Computed values

a-InZnO (In:Zn = 1:3), Zn atom (bonded to 3 O; to 4 O without the defect; 1.48 Å from the defect) at an O vacancy with one H 3.9 Å away (charge -1; as H on metal; the missing O was bonded to 1 In and 3 Zn; the metals nearest to the vacant site are Zn at 1.5 Å, Zn at 1.7 Å, Zn at 1.8 Å, Zn at 2.6 Å and Zn at 2.9 Å)
functional: r²SCAN
remark: not checked against measurements; a learned potential made the glass; metals trap two of the electrons, and in HSE06 such forms are almost never as stable as charge +1; without the cell's charged background, about 0.2 eV higher per unit of positive charge; with the core hole its sign may differ
initial-state contribution to the Zn 1s binding energy shift from the average over Zn atoms in the defect-free film: 0.74 eV
initial-state Zn 1s core-level shift (CLS) from the same atom's binding energy in the pristine structure: 0.65 eV